Relaxed structures from a DFT study of Fe at the coincidence interface of Cu(111) with bcc Ta(110)

They can include metastable forms and reference structures, such as a clean host or a free molecule. Learned potentials proposed many of the starting structures, and made any amorphous part.

A periodic cell (Cu97FeTa40, net moment 2.3 μB), relaxed in r2SCAN with the first 24 atoms held:
138
Lattice="7.5846 4.379 0 -2.5282 8.7579 0 0.9129 1.7468 23.9855" pbc="T T T"
Ta 0.338 3.872 20.048
Ta 3.619 4.77 20.002
Ta 6.896 5.652 20.015
Ta 4.634 7.392 20.05
Ta -0.975 8.268 20.037
Ta 0.043 10.903 19.997
Ta 3.338 11.817 20.033
Ta 1.357 6.507 20.109
Ta 2.33 9.189 20.098
Ta 5.619 10.016 20.083
Cu 1.108 2.26 22.237
Cu 2.27 4.449 22.222
Cu 5.094 4.63 22.236
Cu 1.385 11.192 22.22
Cu 3.554 6.615 22.31
Cu 6.22 6.824 22.319
Cu 0.084 9.008 22.298
Cu 5.026 13.202 22.303
Cu 4.904 8.844 22.408
Cu 3.815 10.988 22.425
Cu 6.289 11.154 22.401
Cu 7.389 9.021 22.455
Cu 1.112 6.769 22.619
Cu 2.482 8.844 22.604
Cu 2.815 2.097 0.337
Cu 0.258 2.052 0.414
Cu 6.596 4.245 0.394
Cu 4.071 4.256 0.403
Cu -0.964 8.679 0.375
Cu 2.813 10.821 0.417
Cu 1.53 4.218 0.502
Cu 5.318 6.428 0.507
Cu 4.083 8.609 0.515
Cu 1.54 8.657 0.505
Cu 5.358 10.848 0.455
Cu -1.023 4.249 0.593
Cu 2.812 6.392 0.556
Cu 0.253 6.469 0.601
Cu 1.568 1.358 2.469
Cu 2.83 3.531 2.499
Cu 5.355 3.535 2.485
Cu 6.619 5.716 2.509
Cu 1.548 10.115 2.51
Cu 4.066 10.099 2.526
Cu 5.352 12.303 2.491
Cu 0.281 3.517 2.556
Cu -1.014 5.72 2.603
Cu 1.529 5.705 2.587
Cu 4.078 5.704 2.558
Cu 0.265 7.93 2.568
Cu 2.79 7.9 2.568
Cu 5.313 7.892 2.595
Cu 0.309 0.622 4.558
Cu 1.568 2.811 4.568
Cu 4.094 2.81 4.565
Cu 0.261 4.989 4.63
Cu 2.81 4.992 4.598
Cu 5.358 4.997 4.57
Cu -0.997 7.185 4.634
Cu 1.523 7.176 4.638
Cu 4.051 7.176 4.634
Cu 6.604 7.182 4.601
Cu 0.287 9.38 4.599
Cu 2.801 9.362 4.608
Cu 5.308 9.364 4.648
Cu 4.086 11.559 4.57
Cu 0.307 2.092 6.611
Cu 2.828 2.084 6.638
Cu 1.541 4.283 6.641
Cu 4.09 4.279 6.613
Cu 6.631 4.262 6.603
Cu 5.339 6.469 6.642
Cu 2.823 10.81 6.637
Cu 0.263 6.452 6.719
Cu 2.788 6.454 6.695
Cu -0.977 8.643 6.684
Cu 1.542 8.627 6.698
Cu 4.05 8.628 6.738
Cu 6.584 8.651 6.691
Cu 5.323 10.821 6.714
Cu 2.804 3.593 8.643
Cu 6.638 5.731 8.61
Cu 2.833 12.267 8.604
Cu 1.534 1.374 8.698
Cu 0.298 3.56 8.691
Cu 4.086 5.767 8.684
Cu 1.55 10.081 8.709
Cu -0.975 5.744 8.808
Cu 1.547 5.733 8.797
Cu 0.283 7.922 8.795
Cu 5.364 7.936 8.782
Cu 4.057 10.068 8.833
Cu 5.317 12.276 8.757
Cu 2.81 7.889 8.869
Cu 4.03 2.888 10.59
Cu 5.392 4.961 10.555
Cu 6.723 7.083 10.724
Cu 1.616 2.889 10.773
Cu 0.178 9.501 10.782
Cu 5.28 13.711 10.803
Cu 0.313 4.91 10.869
Cu 2.967 5.123 10.863
Cu -1.006 7.288 10.888
Cu 5.429 9.479 10.948
Cu 3.922 11.505 10.902
Cu 1.461 7.109 10.961
Cu 4.269 7.281 10.953
Fe 2.654 9.322 11.025
Ta 0.958 1.71 13.108
Ta 1.928 4.328 13.133
Ta 5.27 5.232 13.066
Ta 6.254 7.867 13.132
Ta 1.734 11.31 13.083
Ta -0.308 6.084 13.175
Ta 2.966 6.938 13.185
Ta 0.745 8.677 13.163
Ta 3.985 9.572 13.187
Ta 5.035 12.219 13.153
Ta 0.319 3.896 15.432
Ta 3.617 4.758 15.392
Ta 6.899 5.652 15.394
Ta -0.934 8.268 15.44
Ta 0.073 10.893 15.396
Ta 3.358 11.781 15.421
Ta 1.338 6.512 15.477
Ta 4.622 7.384 15.457
Ta 2.349 9.144 15.485
Ta 5.622 10.023 15.469
Ta 0.957 1.706 17.716
Ta 1.967 4.337 17.728
Ta 5.248 5.21 17.715
Ta 1.704 11.34 17.723
Ta 5 12.218 17.747
Ta -0.309 6.074 17.798
Ta 2.972 6.969 17.784
Ta 6.259 7.832 17.757
Ta 0.7 8.707 17.774
Ta 3.982 9.596 17.791

A periodic cell (Cu97FeTa40, net moment 2.3 μB), relaxed in r2SCAN with the first 24 atoms held:
138
Lattice="7.5846 4.379 0 -2.5282 8.7579 0 0.9129 1.7468 23.9855" pbc="T T T"
Ta 0.338 3.872 20.048
Ta 3.619 4.77 20.002
Ta 6.896 5.652 20.015
Ta 4.634 7.392 20.05
Ta -0.975 8.268 20.037
Ta 0.043 10.903 19.997
Ta 3.338 11.817 20.033
Ta 1.357 6.507 20.109
Ta 2.33 9.189 20.098
Ta 5.619 10.016 20.083
Cu 1.108 2.26 22.237
Cu 2.27 4.449 22.222
Cu 5.094 4.63 22.236
Cu 1.385 11.192 22.22
Cu 3.554 6.615 22.31
Cu 6.22 6.824 22.319
Cu 0.084 9.008 22.298
Cu 5.026 13.202 22.303
Cu 4.904 8.844 22.408
Cu 3.815 10.988 22.425
Cu 6.289 11.154 22.401
Cu 7.389 9.021 22.455
Cu 1.112 6.769 22.619
Cu 2.482 8.844 22.604
Cu 2.813 2.087 0.338
Cu 0.254 2.042 0.413
Cu 4.068 4.246 0.403
Cu 6.594 4.236 0.394
Cu -0.966 8.669 0.376
Cu 2.811 10.812 0.417
Cu 1.527 4.207 0.501
Cu 5.316 6.418 0.508
Cu 1.538 8.648 0.505
Cu 4.081 8.6 0.514
Cu 5.356 10.838 0.455
Cu -1.024 4.24 0.593
Cu 2.81 6.381 0.555
Cu 0.251 6.46 0.601
Cu 1.563 1.341 2.467
Cu 2.825 3.514 2.5
Cu 5.351 3.518 2.484
Cu 6.615 5.698 2.511
Cu 1.544 10.098 2.508
Cu 4.063 10.083 2.526
Cu 5.348 12.286 2.491
Cu 0.276 3.499 2.557
Cu -1.018 5.703 2.603
Cu 1.525 5.686 2.586
Cu 4.072 5.685 2.559
Cu 0.262 7.912 2.57
Cu 2.786 7.881 2.566
Cu 5.308 7.875 2.594
Cu 0.303 0.597 4.558
Cu 1.56 2.786 4.569
Cu 4.088 2.785 4.562
Cu 0.255 4.963 4.632
Cu 2.802 4.967 4.602
Cu 5.351 4.972 4.572
Cu 1.518 7.147 4.637
Cu 4.044 7.149 4.636
Cu -1.003 7.159 4.636
Cu 6.594 7.158 4.603
Cu 2.796 9.335 4.604
Cu 5.303 9.338 4.649
Cu 0.28 9.357 4.593
Cu 4.08 11.535 4.569
Cu 0.294 2.061 6.612
Cu 2.818 2.053 6.634
Cu 1.531 4.248 6.647
Cu 4.081 4.246 6.612
Cu 6.623 4.232 6.604
Cu 5.331 6.436 6.648
Cu 2.816 10.776 6.631
Cu 0.256 6.416 6.72
Cu 2.78 6.42 6.703
Cu -0.986 8.611 6.679
Cu 1.531 8.593 6.684
Cu 4.043 8.593 6.737
Cu 6.578 8.616 6.694
Cu 5.313 10.786 6.715
Cu 2.799 3.554 8.644
Cu 6.628 5.694 8.62
Cu 2.826 12.223 8.598
Cu 1.522 1.338 8.688
Cu 0.289 3.517 8.706
Cu 4.081 5.727 8.696
Cu 1.536 10.037 8.687
Cu -0.984 5.698 8.808
Cu 1.54 5.69 8.807
Cu 0.267 7.878 8.783
Cu 5.356 7.89 8.792
Cu 4.046 10.022 8.836
Cu 5.305 12.236 8.752
Cu 2.789 7.851 8.855
Cu 5.396 4.886 10.566
Cu 1.506 11.568 10.575
Cu 1.624 2.85 10.778
Cu 6.709 7.034 10.752
Cu 0.163 9.444 10.758
Cu 5.286 13.674 10.798
Cu 0.306 4.865 10.884
Cu 2.979 5.06 10.869
Cu -1.025 7.236 10.877
Cu 5.428 9.419 10.946
Cu 3.929 11.44 10.905
Cu 1.448 7.064 10.965
Fe 4.215 7.252 10.988
Cu 2.606 9.276 10.969
Ta 0.951 1.713 13.108
Ta 1.927 4.331 13.135
Ta 5.269 5.259 13.066
Ta 6.242 7.889 13.147
Ta 1.738 11.335 13.082
Ta -0.304 6.107 13.177
Ta 2.97 6.961 13.186
Ta 0.732 8.703 13.151
Ta 3.994 9.594 13.181
Ta 5.032 12.226 13.152
Ta 0.319 3.908 15.434
Ta 3.616 4.769 15.402
Ta 6.896 5.662 15.4
Ta -0.936 8.28 15.44
Ta 0.071 10.902 15.388
Ta 3.356 11.792 15.414
Ta 1.342 6.528 15.475
Ta 4.622 7.405 15.468
Ta 2.35 9.165 15.471
Ta 5.627 10.038 15.471
Ta 0.957 1.71 17.716
Ta 1.968 4.343 17.73
Ta 5.246 5.215 17.717
Ta 1.703 11.345 17.72
Ta 5 12.223 17.745
Ta -0.307 6.082 17.797
Ta 2.971 6.974 17.779
Ta 6.261 7.838 17.759
Ta 0.702 8.713 17.771
Ta 3.982 9.602 17.794

A periodic cell (Cu97FeTa40, net moment 2.2 μB), relaxed in r2SCAN with the first 24 atoms held:
138
Lattice="7.5846 4.379 0 -2.5282 8.7579 0 0.9129 1.7468 23.9855" pbc="T T T"
Ta 0.338 3.872 20.048
Ta 3.619 4.77 20.002
Ta 6.896 5.652 20.015
Ta 4.634 7.392 20.05
Ta -0.975 8.268 20.037
Ta 0.043 10.903 19.997
Ta 3.338 11.817 20.033
Ta 1.357 6.507 20.109
Ta 2.33 9.189 20.098
Ta 5.619 10.016 20.083
Cu 1.108 2.26 22.237
Cu 2.27 4.449 22.222
Cu 5.094 4.63 22.236
Cu 1.385 11.192 22.22
Cu 3.554 6.615 22.31
Cu 6.22 6.824 22.319
Cu 0.084 9.008 22.298
Cu 5.026 13.202 22.303
Cu 4.904 8.844 22.408
Cu 3.815 10.988 22.425
Cu 6.289 11.154 22.401
Cu 7.389 9.021 22.455
Cu 1.112 6.769 22.619
Cu 2.482 8.844 22.604
Cu 2.823 2.096 0.336
Cu 0.266 2.051 0.414
Cu 6.604 4.244 0.393
Cu 4.079 4.255 0.403
Cu -0.955 8.678 0.374
Cu 2.822 10.82 0.417
Cu 1.537 4.218 0.502
Cu 5.325 6.426 0.507
Cu 4.091 8.608 0.515
Cu 1.548 8.655 0.507
Cu 5.366 10.847 0.455
Cu -1.015 4.247 0.595
Cu 2.819 6.39 0.557
Cu 0.262 6.467 0.602
Cu 1.584 1.356 2.466
Cu 2.844 3.53 2.498
Cu 5.371 3.533 2.483
Cu 6.633 5.714 2.508
Cu 1.563 10.114 2.508
Cu 4.082 10.097 2.526
Cu 5.368 12.302 2.49
Cu 0.295 3.515 2.558
Cu -0.999 5.718 2.604
Cu 1.544 5.701 2.59
Cu 4.092 5.701 2.56
Cu 0.281 7.927 2.572
Cu 2.804 7.897 2.569
Cu 5.326 7.89 2.597
Cu 0.332 0.621 4.554
Cu 1.591 2.808 4.565
Cu 4.116 2.809 4.561
Cu 0.282 4.986 4.636
Cu 2.83 4.99 4.603
Cu 5.38 4.994 4.57
Cu -0.974 7.181 4.639
Cu 1.546 7.17 4.641
Cu 4.071 7.171 4.638
Cu 6.623 7.179 4.602
Cu 0.311 9.378 4.596
Cu 2.823 9.358 4.606
Cu 5.331 9.361 4.649
Cu 4.11 11.557 4.567
Cu 0.335 2.092 6.609
Cu 2.857 2.081 6.632
Cu 1.569 4.277 6.645
Cu 4.117 4.278 6.613
Cu 6.663 4.262 6.599
Cu 5.365 6.465 6.648
Cu 2.853 10.809 6.63
Cu 0.294 6.445 6.726
Cu 2.817 6.449 6.709
Cu -0.948 8.641 6.679
Cu 1.57 8.621 6.695
Cu 4.08 8.624 6.734
Cu 6.613 8.645 6.697
Cu 5.352 10.815 6.716
Cu 2.841 3.586 8.642
Cu 6.676 5.733 8.609
Cu 2.873 12.27 8.596
Cu 1.57 1.373 8.688
Cu 0.333 3.556 8.704
Cu 4.125 5.762 8.703
Cu 1.585 10.079 8.69
Cu 5.352 12.271 8.749
Cu -0.939 5.734 8.815
Cu 1.59 5.724 8.816
Cu 0.314 7.913 8.796
Cu 5.395 7.93 8.791
Cu 4.091 10.062 8.826
Cu 2.84 7.885 8.862
Cu 5.46 4.951 10.567
Cu 1.564 11.634 10.572
Cu 6.761 7.08 10.742
Cu 1.665 2.89 10.779
Cu 0.228 9.504 10.763
Cu 5.341 13.711 10.786
Cu 0.35 4.91 10.885
Cu 3.026 5.097 10.883
Cu -0.994 7.279 10.884
Cu 3.964 11.483 10.89
Fe 1.492 7.112 11.022
Cu 4.293 7.278 10.964
Cu 2.668 9.31 10.954
Cu 5.462 9.462 10.952
Ta 0.94 1.728 13.101
Ta 1.932 4.341 13.136
Ta 5.237 5.223 13.075
Ta 6.233 7.862 13.143
Ta 0.707 8.668 13.149
Ta 1.717 11.312 13.074
Ta -0.322 6.083 13.184
Ta 2.953 6.954 13.19
Ta 3.997 9.592 13.184
Ta 5.021 12.23 13.151
Ta 0.315 3.896 15.434
Ta 3.608 4.758 15.407
Ta 6.884 5.656 15.394
Ta -0.952 8.273 15.444
Ta 0.068 10.891 15.386
Ta 3.349 11.783 15.412
Ta 1.327 6.519 15.486
Ta 4.606 7.395 15.457
Ta 2.346 9.153 15.469
Ta 5.62 10.027 15.472
Ta 0.954 1.706 17.713
Ta 1.964 4.339 17.734
Ta 5.242 5.211 17.717
Ta 1.701 11.34 17.718
Ta 4.995 12.22 17.748
Ta -0.314 6.076 17.799
Ta 2.967 6.97 17.782
Ta 6.255 7.832 17.759
Ta 0.698 8.708 17.773
Ta 3.978 9.598 17.79

A periodic cell (Cu97FeTa40, net moment 2.2 μB), relaxed in r2SCAN with the first 24 atoms held:
138
Lattice="7.5846 4.379 0 -2.5282 8.7579 0 0.9129 1.7468 23.9855" pbc="T T T"
Ta 0.338 3.872 20.048
Ta 3.619 4.77 20.002
Ta 6.896 5.652 20.015
Ta 4.634 7.392 20.05
Ta -0.975 8.268 20.037
Ta 0.043 10.903 19.997
Ta 3.338 11.817 20.033
Ta 1.357 6.507 20.109
Ta 2.33 9.189 20.098
Ta 5.619 10.016 20.083
Cu 1.108 2.26 22.237
Cu 2.27 4.449 22.222
Cu 5.094 4.63 22.236
Cu 1.385 11.192 22.22
Cu 3.554 6.615 22.31
Cu 6.22 6.824 22.319
Cu 0.084 9.008 22.298
Cu 5.026 13.202 22.303
Cu 4.904 8.844 22.408
Cu 3.815 10.988 22.425
Cu 6.289 11.154 22.401
Cu 7.389 9.021 22.455
Cu 1.112 6.769 22.619
Cu 2.482 8.844 22.604
Cu 2.808 2.092 0.338
Cu 0.251 2.047 0.414
Cu 6.589 4.241 0.394
Cu 4.064 4.251 0.403
Cu -0.972 8.674 0.376
Cu 2.806 10.817 0.416
Cu 1.522 4.214 0.502
Cu 5.311 6.423 0.506
Cu 4.076 8.605 0.515
Cu 1.532 8.653 0.506
Cu 5.35 10.844 0.456
Cu -1.029 4.245 0.593
Cu 2.805 6.387 0.556
Cu 0.246 6.465 0.599
Cu 1.554 1.349 2.469
Cu 2.816 3.522 2.499
Cu 5.341 3.526 2.485
Cu 6.605 5.708 2.51
Cu 1.534 10.107 2.51
Cu 4.052 10.091 2.527
Cu 5.337 12.295 2.494
Cu 0.269 3.508 2.557
Cu -1.027 5.713 2.6
Cu 1.516 5.696 2.587
Cu 4.064 5.695 2.559
Cu 0.251 7.921 2.57
Cu 2.776 7.892 2.567
Cu 5.3 7.884 2.593
Cu 0.288 0.61 4.56
Cu 1.548 2.797 4.57
Cu 4.073 2.799 4.565
Cu 0.241 4.978 4.629
Cu 2.79 4.981 4.599
Cu 5.339 4.983 4.57
Cu -1.019 7.171 4.636
Cu 1.504 7.163 4.636
Cu 4.031 7.164 4.633
Cu 6.583 7.171 4.6
Cu 2.78 9.35 4.608
Cu 0.267 9.368 4.599
Cu 5.288 9.352 4.647
Cu 4.066 11.546 4.573
Cu 0.279 2.076 6.613
Cu 2.801 2.067 6.64
Cu 6.604 4.243 6.608
Cu 1.514 4.267 6.64
Cu 4.063 4.264 6.614
Cu 5.315 6.452 6.638
Cu 2.795 10.795 6.636
Cu 0.237 6.436 6.716
Cu 2.761 6.441 6.696
Cu -1.006 8.626 6.683
Cu 1.514 8.611 6.699
Cu 4.024 8.614 6.736
Cu 6.56 8.634 6.69
Cu 5.295 10.802 6.72
Cu 2.771 3.576 8.642
Cu 6.606 5.709 8.611
Cu 2.796 12.244 8.609
Cu 1.5 1.353 8.696
Cu 0.267 3.54 8.695
Cu 4.056 5.753 8.679
Cu 1.515 10.062 8.707
Cu -1.004 5.714 8.814
Cu 1.518 5.717 8.792
Cu 0.247 7.9 8.793
Cu 5.333 7.915 8.775
Cu 4.025 10.052 8.841
Cu 5.285 12.25 8.764
Cu 2.776 7.876 8.867
Cu 3.978 2.856 10.597
Cu 5.351 4.933 10.553
Cu 6.681 7.056 10.725
Cu 1.573 2.868 10.77
Cu 2.937 5.103 10.85
Cu 0.145 9.47 10.779
Cu 5.25 13.687 10.805
Cu 0.293 4.897 10.87
Cu -1.04 7.255 10.892
Cu 4.237 7.257 10.941
Cu 3.864 11.489 10.919
Cu 1.429 7.094 10.96
Cu 2.601 9.291 10.979
Fe 5.37 9.463 11.002
Ta 0.967 1.692 13.104
Ta 1.943 4.32 13.133
Ta 5.274 5.238 13.062
Ta 6.273 7.89 13.128
Ta 1.749 11.325 13.095
Ta 5.031 12.203 13.149
Ta -0.295 6.098 13.182
Ta 2.958 6.941 13.177
Ta 0.737 8.693 13.163
Ta 4 9.575 13.194
Ta 0.332 3.897 15.435
Ta 3.621 4.762 15.393
Ta 6.899 5.657 15.389
Ta -0.936 8.275 15.443
Ta 0.081 10.893 15.394
Ta 3.363 11.787 15.424
Ta 1.344 6.519 15.474
Ta 4.623 7.39 15.451
Ta 2.361 9.149 15.472
Ta 5.639 10.026 15.482
Ta 0.958 1.707 17.713
Ta 1.971 4.338 17.731
Ta 5.247 5.213 17.713
Ta 1.707 11.341 17.723
Ta -0.303 6.078 17.799
Ta 2.975 6.97 17.777
Ta 6.262 7.834 17.758
Ta 0.704 8.71 17.774
Ta 3.986 9.598 17.792
Ta 5.001 12.219 17.75

A periodic cell (Cu97FeTa40, net moment 2.4 μB), relaxed in r2SCAN with the first 24 atoms held:
138
Lattice="7.5846 4.379 0 -2.5282 8.7579 0 0.9129 1.7468 23.9855" pbc="T T T"
Ta 0.338 3.872 20.048
Ta 3.619 4.77 20.002
Ta 6.896 5.652 20.015
Ta 4.634 7.392 20.05
Ta -0.975 8.268 20.037
Ta 0.043 10.903 19.997
Ta 3.338 11.817 20.033
Ta 1.357 6.507 20.109
Ta 2.33 9.189 20.098
Ta 5.619 10.016 20.083
Cu 1.108 2.26 22.237
Cu 2.27 4.449 22.222
Cu 5.094 4.63 22.236
Cu 1.385 11.192 22.22
Cu 3.554 6.615 22.31
Cu 6.22 6.824 22.319
Cu 0.084 9.008 22.298
Cu 5.026 13.202 22.303
Cu 4.904 8.844 22.408
Cu 3.815 10.988 22.425
Cu 6.289 11.154 22.401
Cu 7.389 9.021 22.455
Cu 1.112 6.769 22.619
Cu 2.482 8.844 22.604
Cu 2.817 2.079 0.338
Cu 0.259 2.033 0.413
Cu 4.073 4.237 0.405
Cu 6.597 4.228 0.392
Cu -0.962 8.661 0.377
Cu 2.816 10.805 0.417
Cu 1.531 4.199 0.499
Cu 5.32 6.41 0.508
Cu 1.543 8.64 0.507
Cu 4.085 8.591 0.513
Cu 5.361 10.83 0.455
Cu -1.02 4.231 0.594
Cu 2.814 6.372 0.553
Cu 0.257 6.451 0.601
Cu 1.571 1.326 2.468
Cu 2.831 3.498 2.5
Cu 5.359 3.503 2.485
Cu 6.621 5.683 2.51
Cu 1.553 10.085 2.508
Cu 4.072 10.067 2.524
Cu 5.356 12.272 2.488
Cu 0.283 3.483 2.556
Cu -1.009 5.687 2.603
Cu 1.533 5.669 2.587
Cu 4.079 5.67 2.56
Cu 0.272 7.896 2.569
Cu 2.795 7.865 2.567
Cu 5.315 7.859 2.596
Cu 0.314 0.577 4.556
Cu 1.57 2.764 4.57
Cu 4.099 2.766 4.563
Cu 0.265 4.938 4.634
Cu 2.812 4.944 4.606
Cu 5.361 4.951 4.573
Cu -0.992 7.138 4.629
Cu 1.532 7.123 4.636
Cu 4.055 7.126 4.641
Cu 6.605 7.135 4.604
Cu 0.295 9.334 4.59
Cu 2.808 9.315 4.6
Cu 5.314 9.316 4.649
Cu 4.093 11.514 4.566
Cu 0.306 2.033 6.616
Cu 2.834 2.024 6.628
Cu 4.095 4.222 6.62
Cu 6.637 4.207 6.601
Cu 2.832 10.752 6.623
Cu 1.545 4.218 6.653
Cu 0.269 6.386 6.709
Cu 2.797 6.387 6.716
Cu 5.344 6.407 6.655
Cu -0.968 8.585 6.671
Cu 1.552 8.559 6.68
Cu 4.057 8.565 6.737
Cu 6.591 8.585 6.699
Cu 5.33 10.759 6.71
Cu 6.643 5.66 8.631
Cu 2.847 12.196 8.597
Cu 0.305 3.48 8.717
Cu 2.818 3.521 8.651
Cu 4.106 5.687 8.725
Cu 1.562 9.993 8.668
Cu -0.984 10.065 8.68
Cu 5.325 12.208 8.739
Cu -0.969 5.662 8.801
Cu 1.551 5.652 8.809
Cu 0.286 7.837 8.765
Cu 5.373 7.857 8.792
Cu 4.062 9.992 8.819
Cu 2.815 7.806 8.874
Cu 5.437 4.825 10.605
Cu 1.544 11.497 10.556
Cu 0.206 9.389 10.727
Cu 1.66 2.804 10.786
Cu 6.735 6.993 10.767
Cu 5.338 13.648 10.786
Cu 0.32 4.825 10.897
Fe 2.988 5.021 10.927
Cu -1.032 7.192 10.857
Cu 5.432 9.375 10.928
Cu 3.962 11.395 10.888
Cu 1.434 7.041 10.957
Cu 4.289 7.189 10.964
Cu 2.656 9.213 10.976
Ta 0.926 1.722 13.103
Ta 5.221 5.284 13.088
Ta 6.251 7.908 13.148
Ta 0.721 8.726 13.145
Ta 1.749 11.363 13.07
Ta 5.003 12.245 13.147
Ta 1.937 4.352 13.151
Ta -0.303 6.126 13.168
Ta 2.94 6.984 13.183
Ta 4.007 9.62 13.187
Ta 0.319 3.918 15.439
Ta 3.611 4.788 15.422
Ta 6.883 5.678 15.4
Ta -0.95 8.293 15.431
Ta 0.072 10.913 15.388
Ta 3.349 11.804 15.418
Ta 1.33 6.546 15.479
Ta 4.61 7.421 15.458
Ta 2.346 9.174 15.463
Ta 5.629 10.05 15.467
Ta 0.954 1.716 17.717
Ta 1.964 4.347 17.732
Ta 5.244 5.221 17.719
Ta 1.702 11.349 17.72
Ta 4.997 12.229 17.745
Ta -0.31 6.089 17.795
Ta 2.967 6.98 17.785
Ta 6.259 7.844 17.761
Ta 0.696 8.72 17.77
Ta 3.98 9.607 17.789

A periodic cell (Cu97FeTa40, net moment 2.4 μB), relaxed in r2SCAN with the first 24 atoms held:
138
Lattice="7.5846 4.379 0 -2.5282 8.7579 0 0.9129 1.7468 23.9855" pbc="T T T"
Ta 0.338 3.872 20.048
Ta 3.619 4.77 20.002
Ta 6.896 5.652 20.015
Ta 4.634 7.392 20.05
Ta -0.975 8.268 20.037
Ta 0.043 10.903 19.997
Ta 3.338 11.817 20.033
Ta 1.357 6.507 20.109
Ta 2.33 9.189 20.098
Ta 5.619 10.016 20.083
Cu 1.108 2.26 22.237
Cu 2.27 4.449 22.222
Cu 5.094 4.63 22.236
Cu 1.385 11.192 22.22
Cu 3.554 6.615 22.31
Cu 6.22 6.824 22.319
Cu 0.084 9.008 22.298
Cu 5.026 13.202 22.303
Cu 4.904 8.844 22.408
Cu 3.815 10.988 22.425
Cu 6.289 11.154 22.401
Cu 7.389 9.021 22.455
Cu 1.112 6.769 22.619
Cu 2.482 8.844 22.604
Cu 2.814 2.103 0.336
Cu 0.258 2.057 0.414
Cu 4.07 4.261 0.402
Cu 6.596 4.25 0.394
Cu -0.964 8.684 0.375
Cu 2.813 10.826 0.416
Cu 1.53 4.225 0.503
Cu 5.318 6.433 0.507
Cu 4.082 8.616 0.515
Cu 1.539 8.662 0.505
Cu 5.357 10.853 0.455
Cu -1.023 4.255 0.593
Cu 2.812 6.399 0.557
Cu 0.252 6.474 0.6
Cu 1.567 1.369 2.468
Cu 2.83 3.542 2.5
Cu 5.354 3.545 2.485
Cu 6.619 5.726 2.508
Cu 1.547 10.126 2.508
Cu 4.065 10.11 2.527
Cu 5.351 12.313 2.49
Cu 0.282 3.527 2.555
Cu -1.014 5.731 2.602
Cu 1.529 5.716 2.587
Cu 4.078 5.714 2.558
Cu 0.264 7.94 2.57
Cu 2.788 7.912 2.568
Cu 5.312 7.904 2.593
Cu 0.308 0.636 4.556
Cu 1.569 2.825 4.568
Cu 4.093 2.825 4.567
Cu 0.261 5.004 4.629
Cu 2.809 5.01 4.598
Cu 5.358 5.011 4.57
Cu -1 7.198 4.636
Cu 1.521 7.192 4.638
Cu 4.05 7.191 4.629
Cu 6.603 7.198 4.598
Cu 0.287 9.396 4.597
Cu 2.799 9.378 4.61
Cu 5.307 9.379 4.647
Cu 4.084 11.573 4.57
Cu 0.307 2.111 6.606
Cu 2.828 2.103 6.643
Cu 1.544 4.303 6.639
Cu 4.088 4.299 6.613
Cu 6.629 4.28 6.602
Cu 5.338 6.489 6.637
Cu 2.821 10.832 6.641
Cu 0.26 6.473 6.717
Cu 2.786 6.478 6.692
Cu 4.048 8.648 6.732
Cu -0.978 8.663 6.68
Cu 1.539 8.651 6.703
Cu 6.585 8.669 6.687
Cu 5.318 10.838 6.718
Cu 5.361 3.534 8.612
Cu 2.805 3.616 8.65
Cu 6.639 5.755 8.6
Cu 1.533 1.394 8.697
Cu 0.301 3.582 8.683
Cu 4.08 5.795 8.678
Cu 1.549 10.117 8.721
Cu -0.978 5.766 8.808
Cu 1.544 5.76 8.785
Cu 0.276 7.951 8.794
Cu 5.36 7.955 8.774
Cu 4.054 10.089 8.843
Cu 5.315 12.296 8.757
Cu 2.802 7.917 8.864
Cu 5.396 5.009 10.546
Cu 4.031 2.934 10.618
Cu 6.72 7.118 10.709
Cu 1.606 2.902 10.771
Cu 0.189 9.527 10.788
Cu 5.285 13.743 10.8
Cu 0.332 4.934 10.856
Cu 2.961 5.154 10.853
Cu 1.451 7.135 10.948
Cu -1.013 7.312 10.895
Cu 5.446 9.479 10.941
Cu 4.26 7.313 10.959
Cu 2.629 9.326 10.98
Fe 3.938 11.524 10.965
Ta 0.971 1.709 13.105
Ta 1.955 4.315 13.133
Ta 5.24 5.203 13.062
Ta 6.258 7.844 13.131
Ta 1.762 11.273 13.101
Ta -0.312 6.065 13.166
Ta 2.95 6.925 13.183
Ta 0.719 8.656 13.162
Ta 4.017 9.558 13.193
Ta 5.02 12.202 13.159
Ta 0.329 3.886 15.426
Ta 3.617 4.749 15.402
Ta 6.892 5.645 15.392
Ta 4.619 7.38 15.449
Ta -0.942 8.259 15.447
Ta 0.08 10.879 15.396
Ta 3.355 11.764 15.438
Ta 1.334 6.505 15.472
Ta 2.352 9.131 15.474
Ta 5.633 10.008 15.477
Ta 0.957 1.701 17.717
Ta 1.969 4.333 17.73
Ta 5.246 5.207 17.715
Ta 1.704 11.334 17.723
Ta 5 12.214 17.748
Ta -0.309 6.07 17.795
Ta 2.971 6.964 17.778
Ta 6.262 7.827 17.757
Ta 0.7 8.701 17.776
Ta 3.984 9.592 17.796
